DFT results

[r²SCAN] O solute at the bcc W Σ7 (321)[-111] STGB, solute concentration per unit boundary area: 1.06 nm⁻² (remark: this method missed its lab check): energy change on moving the solute from its most stable bulk W site to the most stable segregation site (negative if bound) = -3.05 eV